First-principles data

Crystal  Space group  Case  Method  Remark  Result
the gas-phase dissociative ionization e⁻ + BH2(iPr) → BH(iPr)⁺ (rearranged) + H + 2 e⁻  -  -  CCSD(T)//ωB97X-D3(BJ)  not checked against measurements  0 K thermochemical threshold energy 11.12 eV
NH$_3$* → NH$_2$* + H* on Mo(110) already carrying 5.3 × 10¹⁴ Cl adatoms/cm²  -  1.12 nm² cell  rev-vdW-DF2  this method missed its lab check on clean surfaces' barriers; the layer rearranges into a higher form than its reference, and a lower one may exist  E$_a$ from the adsorbed reactant 0.97 eV; reverse reaction barrier with respect to separately adsorbed products 1.54 eV; coverage-induced shift of the transition-state energy from its clean-surface value, both relative to the gas phase 0.40 eV
N substituting for one W atom at a depth of 1.5 Å in W(100)  -  N relaxes off the site  rev-vdW-DF2  this method missed its lab check on pure metals; metastable, as a structure with a displaced host atom lies over 1 eV lower  substitutional incorporation energy (N source: gaseous NH$_3$ minus 3/2 H$_2$, W sink: crystalline W) 0.22 eV; segregation energy ΔE$_{seg}$ referenced to a like site 4.6 Å beneath the surface (negative values favour this site) -2.55 eV
amorphous Si$_3$N$_4$, surface groups: 4.3 NH$_2$/nm² + 4.3 NH/nm²  -  reaction N-H* + Ru(cymene)(chd) → N-Ru(cymene)(chd·H)* (Ru(cymene)(chd) = (1,3-cyclohexadiene)(p-cymene)ruthenium) at a full inhibitor layer of acetic acid (bound by AcOH + NH2* → C2H3O2* + NH3; 4.3 per nm²), 1.16 nm² cell, gas at 10 Pa  transition-state theory on rev-vdW-DF2//r2SCAN+rVV10  not checked against measurements; a spectator ligand has slipped on or left its metal; its edge-sharing tetrahedra may be unusually reactive; one patch of a glass that a learned potential made; the product can fall back, so it assumes a further step that takes 1 s; the slab has a lower form; with estimated vibrations  log10 of the site-normalized net reaction rate in s⁻¹ at 150 °C, with competing channels neglected -31.0; log10 of the site-normalized net reaction rate in s⁻¹ at 250 °C, with competing channels neglected -27.9; log10 of the site-normalized net reaction rate in s⁻¹ at 350 °C, with competing channels neglected -25.8
gaseous VOCl2  -  -  ωB97M-V//ωB97X-D3(BJ)  -  2S+1 (ground state) 2
alpha-quartz SiO$_2$  -  S-O pair ($\mathrm{S_{O}}$–$\mathrm{O_{i}}$), charge 0  r²SCAN  -  Bader charge on a single O atom at 1.7 Å from the defect centre -1.34 e; Bader charge on a single Si atom at 2.1 Å from the defect centre 3.12 e; Bader charge on a single Si atom at 2.7 Å from the defect centre 3.21 e; Bader charge on a single O atom at 2.8 Å from the defect centre -1.61 e; Bader charge on a single O atom at 2.9 Å from the defect centre -1.62 e; average Bader charge of 2 O atoms 3.0 Å from the defect center -1.62 e
a-In–Ga–Zn–O with cation ratio In:Ga:Zn = 5:1:6  -  O atom (bonded to 1 In, 1 Ga and 2 Zn; 2.86 Å from the defect) at interstitial H (charge +1; as a hydroxyl; nearest metals Zn at 2.5 Å, In at 2.5 Å, Ga at 2.6 Å, Zn at 2.7 Å and Zn at 3.0 Å)  HSE06 on r2SCAN geometries  such values missed their lab check; a learned potential made the glass; includes a lasting rearrangement of the glass  ¹⁷O quadrupolar coupling constant C_Q -2.11 MHz
a-In–Ga–Zn–O with cation ratio In:Ga:Zn = 4:2:3  -  In atom (bonded to 5 O; 2.96 Å from the defect) at an O vacancy holding one H (charge +1; as H on metal; the missing O was bonded to 3 In; nearest metals In at 2.1 Å, In at 2.2 Å, In at 2.4 Å, In at 3.1 Å and In at 3.2 Å)  LAK on r2SCAN geometries  such values missed their lab check, which had only other elements; a learned potential made the glass; the sign means little, as η is near 1  quadrupole coupling constant C_Q of ¹¹⁵In -213 MHz
reaction CH$_3$NH(a) → CH$_3$N(a) + H(a) on δ-Ni$_2$Si(100), Ni termination, b < a < c axis convention  -  -  optB88-vdW//rev-vdW-DF2  the same calculation in rev-vdW-DF2 missed its lab check  E$_a$ from the adsorbed reactant 1.48 eV
polar orthorhombic (Pca21) HfO2 with Ca on 3.12% of the cation sites and compensating vacancies on 1.56% of the O sites  -  (111) film at -2% biaxial strain, one quasi-random Hf31CaO63 cell  r2SCAN+rVV10  -  mean BEC of Ca 2.57 e; mean BEC of Hf 5.17 e; mean BEC of O -2.59 e
otherwise H-passivated 4H-SiC(0001) surface with bilayer-high steps  -  reaction SiH4(g) → SiH3* + H* (dissociative adsorption) at two neighbouring atoms of a step's edge (bare C and bare C), 2.62 nm² cell  r2SCAN+rVV10  this method missed its lab check on barriers; a spin crossing wasn't calculated; its electronic state is in doubt  activation barrier relative to the adsorbed state 0.23 eV; saddle-point energy relative to the separated reactants 0.02 eV; backward reaction barrier 3.80 eV; overall barrier height, largest energy difference between any state and a later, higher one 0.23 eV
the gas-phase dissociative ionization e⁻ + ZnCl(StBu) → ZnCl + StBu⁺ (rearranged) + 2 e⁻  -  -  r2SCAN-D4//ωB97X-D3(BJ)  not checked against measurements  0 K thermochemical threshold energy 9.57 eV
gas-phase reaction Co(CH$_2$CHCH$_2$)(CO)$_3$ + HCl → CoCl(CO)$_3$ + CH$_3$CHCH$_2$  -  -  transition-state theory with Eckart tunneling on PBE0-D3(BJ)//ωB97X-D3(BJ)  the same calculation in ωB97M-V missed its lab check on rates; needs a change of spin, so may be far slower  log10 k$_{HPL}$ (triplet pathway, T = 100 °C, k in cm³/molecule/s) -20.8; log10 k$_{HPL}$ (triplet pathway, T = 200 °C, k in cm³/molecule/s) -18.8; log10 k$_{HPL}$ (triplet pathway, T = 300 °C, k in cm³/molecule/s) -17.4; log10 k$_{HPL}$ (triplet pathway, T = 400 °C, k in cm³/molecule/s) -16.4
gas-phase dissociation Al(EtCp)Me → AlMe + EtCp  -  -  ωB97M-V//ωB97X-D3(BJ)  not checked against measurements  bond dissociation energy at 0 K 1.86 eV
underdense amorphous InGaZnO$_4$ of density 4.75 g/cm³  -  O atom (bonded to 2 In and 1 Ga at 1.88 to 2.19 Å), defect-free, quenched sample 4  HSE06 on r2SCAN geometries  such values missed their lab check; a learned potential made the glass  ¹⁷O quadrupolar coupling constant C_Q 4.95 MHz
O-for-S substitution in a suspended 2H Janus WSSe monolayer  -  -  dielectric-dependent range-separated hybrid r2SCAN  -  most stable charge state for E$_F$ at midgap 0.00 e; only stable charge state 0.00 e
Σ11 (441)/(-2-25)[1-10] asymmetric tilt grain boundary in CsCl-type RhAl  -  -  GGA-PBEsol  not checked against measurements  work of separation of the interface 3.19 J/m²
the second intermediate in the aqueous cleavage of the Si-O bond of Si(OH)3-OAl(OH)2(H2O) (a cluster model of a silicate of Al) by water (helped by H3PO4)  -  3 further explicit waters, etchant at 1 mol/L, associative path; at this point: adduct  ωB97M-V/SMD//B3LYP-D4  -  Si–O(leaving group) Wiberg bond index 0.45; IAO net charge q(Si) of the central atom 1.89 e; IAO-derived partial atomic charge on the O being displaced -0.85 e
TaSe$_3$  P2$_1$/m, monoclinic  r2SCAN structure, axes b < a < c  r2SCAN + Boltzmann transport with a constant mean free path  not checked against measurements; without dispersion, so weakly bound layers or chains may lie too far apart  three-axis average of the transverse orbital MR at a field-mean free path product of 100 T nm 3.6 %; three-axis average of the transverse orbital MR at a field-mean free path product of 1000 T nm 110 %; longitudinal orbital MR ratio [ρ(B) − ρ(0)]/ρ(0) at Bℓ = 100 T nm, three-axis mean 1.3 %; longitudinal orbital MR ratio [ρ(B) − ρ(0)]/ρ(0) at Bℓ = 1000 T nm, three-axis mean 22 %
(Zn, Mo)-codoped w-AlN with Zn on 6.25% and Mo on 2.08% of cation sites  -  stress-free, one quasi-random Al44Zn3MoN48 cell, lowest unconstrained path found for polarization reversal in 48 formula units  r²SCAN  not checked against measurements  polarisation switching barrier 78.1 meV per formula unit
gaseous HfCpMe  -  name: (cyclopentadienyl)(methyl)hafnium  ωB97M-V//ωB97X-D3(BJ)  not checked against measurements; spin-contaminated  IP_vert 6.44 eV; adiabatic ionisation energy 6.09 eV; electron affinity at the fixed neutral geometry 0.31 eV; EA_ad 0.34 eV; anion VDE 0.36 eV
gaseous Te(iPr)2  -  name: diisopropyltellurium  binary-encounter-Bethe (BEB) theory on Hartree-Fock orbitals with an ωB97M-V threshold  not checked against measurements  maximum total EI cross section 21.6 Å²; electron energy at the peak of the ionisation cross section 68 eV
Sr-doped polar orthorhombic Hf$_{0.5}$Zr$_{0.5}$O$_2$ (Pca2₁) with Sr on 3.12% of cation sites and charge-compensating vacancies on 1.56% of O sites  -  (001) film at -3% biaxial strain, one quasi-random Zr16Hf15SrO63 cell, single domain, axis 1 the long one and 3 along the polarization as counted from fluorite  r2SCAN+rVV10  not checked against measurements; functionals disagree widely  clamped-film piezoelectric coefficient d$_{33}$,f along the film normal -1.71 pm/V
gas-phase dissociative ionization e⁻ + CuCp(OH2) → CuCp + H2O⁺ + 2 e⁻  -  -  PBE0-D3(BJ)//ωB97X-D3(BJ)  not checked against measurements  0 K thermochemical threshold energy 13.25 eV